First-principles data

Compound & System & Theory & Remark & Core-level C 1s binding-energy shift (relative to C bonded to 2 H, O and C in gaseous EtOH) [eV] \\
\hline
hydroxylated monoclinic HfO2(001), with 7.6 bridging OH per nm² & C atom (bonded to 2 H, O and C) of intact adsorbed EtOH, coverage 0.95 per nm² & HSE06 ΔSCF on r2SCAN+rVV10 geometries & not checked against measurements & -0.18 \\